| crystal | system | functional | remark | result |
|---|---|---|---|---|
| bare α-quartz SiO2(0001), closed by siloxane bridges | band of the antisymmetric Si-O stretch of O bonded to Hf and two Si (the lower in wavenumber of 2 such; one mode per cell) at the reacting site after the step HfCl4 → HfCl3* + Cl*, 1.4 nm² cell | r2SCAN+rVV10 | the product may have lower forms | mean length of the bonds involved in the stretch 1.632 Å; bond-projected interatomic force constant in Cartesian coordinates 24.1 eV/Å²; contribution of the assigned motion to the band 80 % |
| pristine Si(100) in the p(2×2) asymmetric-dimer structure | band of the symmetric C-H stretch of CH3 bonded to N (the lower in wavenumber of 2 such; 3 modes per cell) at the reacting site after the step Hf(NEtMe)4 → Hf(NEtMe)3* + NEtMe*, 1.2 nm² supercell | PBEsol | the product may have lower forms | mean length of the bonds involved in the stretch 1.112 Å |